Compound; System; Method; Remark; Result
gas-phase reaction Ta(CH3O)5 → Ta(CH3O)4 + CH3O; -; CCSD(T)//PBE0-D3(BJ); not checked against measurements; enthalpy change for the reaction at 298 K 440.4 kJ mol⁻¹
the gas-phase dissociation Rh(OH)3 → Rh(OH)2 + OH; -; r²SCAN-D4//ωB97X-D3(BJ); not checked against measurements; bond dissociation energy D_0 3.08 eV
rutile TiO2 with 2 La_Ti and 1 V_O per 8-f.u. cell; lowest-energy arrangement identified, unstressed, P1, a ≤ b in the ideal rutile setting, single-domain constant-strain response at 0 K; r²SCAN+rVV10 with PBEsol's Born charges and ε∞; "this method missed its lab check; the rutile cell is probably only metastable; the rutile cell is partly reconstructed; undoped rutile TiO2 comes out much too soft"; "effective k value along c over ±1 MV/cm 25.1; field-induced polarisation along c at 1 MV/cm, stiffer sense 2.12 μC cm⁻²; stored energy density at 1 MV/cm along c (stiffer field polarity) 1.05 J/cm³; electric polarisation induced by a 1 MV/cm field in the more polarisable sense of the c axis 2.15 μC cm⁻²; U_stored (E = 1 MV/cm, E ∥ c, softer polarity) 1.08 J/cm³"
hexagonal gallium mononitride; (H_i + V_N) complex, N↑ − N↓ equivalent to 0 μB at q = +2 and 1 μB at q = +1; HISS; "one charge is never the lowest (negative U); one vibration describes it poorly; from an extrapolated curve; such values missed their lab check"; dimensionless Huang–Rhys coupling constant S for the defect relaxing in charge state +1 from its charge +2 geometry 23
bare Cu(111); "surface Cu atom (bonded to 9 Cu, and to N of the adsorbate; 0.2 Å above the adsorbate-free surface's top heavy atom) beside intact adsorbed imidazole, coverage 1.14 per nm²"; r²SCAN on r²SCAN+rVV10 geometries; -; "ground-state partial charge on Cu from Bader analysis 0.18 e; net Bader charge of the core-ionized copper atom, core-hole charge included 0.68 e"
H interstitial in amorphous In-Ga-Zn-O (In:Ga:Zn = 2:1:2); simulation cell of 161 atoms, sample ID 4, Fermi level at the conduction band bottom, energies vs. ½H2; r²SCAN; "a learned potential made the glass; not checked against measurements"; minimum formation energy across sites in the -1 charge state, excluding non-hydride configurations at -1 1.00 eV
amorphous HfO2 with 6.7 OH/nm²; "reaction C3H9Si* + H2O → C3H10OSi + H* at a full inhibitor layer of (diethylamino)trimethylsilane (bound by SiMe3(NEt2) + H* → SiC3H9* + C4H11N; 2.5 per nm²), at a gas pressure of 10 Pa, in a 1.19 nm² simulation cell"; transition-state theory on r²SCAN+rVV10; "this method missed its lab check on layers' densities and losses; one patch of a glass that a learned potential made; the loss may only thin the layer; with estimated vibrations"; "log₁₀ of the net reaction rate per surface site (s⁻¹) at 150 °C, side reactions ignored -13.7; log₁₀ of the net reaction rate per surface site (s⁻¹) at 250 °C, side reactions ignored -11.0; log₁₀ of the net reaction rate per surface site (s⁻¹) at 350 °C, side reactions ignored -9.1; log₁₀ of the net reaction rate per surface site (s⁻¹) at 450 °C, side reactions ignored -7.7"
first transition state in the aqueous oxidation of the Si-H bond of Si(OH)2F-H by HO2⁻; "3 further explicit waters, etchant at 1 mol/L, multistep oxidation; at this point: Si-O forms"; B3LYP-D4/C-PCM; -; "interatomic distance r(Si-H) for the bond to the departing group 1.466 Å; imaginary frequency magnitude 46 cm-1; forming Si–O bond distance 2.777 Å; angle of the bond being formed to the leaving-group bond 74 deg"